Computed values

crystal, symmetry, case, theory, remark, result
Ti3AlC, R-3m, "Tl substituting for Al, 1 in 7", LDA, doubtful: it includes the strain energy of another functional's geometry, ΔE_sub 0.34 eV
Ta-Pt compound TaPt, Pmma, "(001)-oriented surface, slab thickness = 19.9 Å", r²SCAN, -, specific surface energy 2.47 J m⁻²
Ni5SiS2, I4/mmm, -, r²SCAN+D3(BJ), -, V/N 12.8 Å3/atom
Ta3S5, P1, "Cl substituting for S (site 10 of 10), 5% Cl", GGA-PBEsol, -, calculated energy gap between occupied and unoccupied states 0.000 eV
Fe-Zn-Ga compound Fe4ZnGa, C2/m, "(100)-oriented surface, slab thickness = 3.5 Å", HSE06, -, calculated E_gap 0.00 eV
Zr2N2S, P-3m1, "(11-20) surface, 7.2 Å film", GGA-PBEsol, -, specific surface energy 1.71 J m⁻²
NbW4Mo, C2/m, "(100) surface, 3.9 Å film", r²SCAN+SOC, -, D(E) averaged from about 0.2 eV below to about 0.2 eV above E_F 0.894 states/eV per atom
chalcopyrite CdSnAs2, I-42d, "Cu substituting for Cd, 1 in 8", LDA, doubtful: it includes the strain energy of another functional's geometry, ΔE_sub 0.85 eV
PrGeSi, Imma, -, HISS, -, calculated E_gap 0.00 eV
La-Pd-Al compound La2PdAl6, -, "slab cut parallel to the (10-10) plane, approximately 10 Å thick, indexed in the ordered unit cell, with Zn on the outermost Al sites", GGA-PBEsol, -, work function 3.00 eV
Y-Pt-Au compound YPtAu2, I-4m2, "neutral Pt_{i} center, 36-atom supercell, referenced to the pure elements", PET-OMat-S (machine-learned potential), -, defect formation enthalpy ΔH_f 1.88 eV
Sr-Pt-Zn compound SrPtZn, P-6m2, "In_{Zn} center, 1-in-8 replacement", PET-OMat-S (machine-learned potential), -, ΔE_sub 0.25 eV
Rb4HfTe4 (rubidium hafnium telluride), I-42m, "(110)-oriented surface, slab thickness = 15.7 Å", PET-MAD-S 1.6 (machine-learned potential), -, specific surface energy 0.24 J m⁻²
Pd5SnP (palladium tin phosphide), P4/mmm, "In_{Sn} center, 1-in-4 replacement", LDA, -, D(E) averaged from about 0.4 eV below to about 0.4 eV above E_F 0.363 states/eV per atom
Ta-W-Au compound TaW5Au2, P-4m2, -, HSE06, -, D(E) averaged from about 0.4 eV below to about 0.4 eV above E_F 0.672 states/eV per atom
VTlF2, -, "(11-20) film, about 10 Å thick (on the ordered crystal's own axes), with Al for the outermost Tl", HSE06, -, magnetic moment per atom 0.72 μ_B/atom